## the Σ43 (556)[1-10] symmetric tilt grain boundary in bcc W
r2SCAN results
shortest W–W interatomic distance: 2.45 Å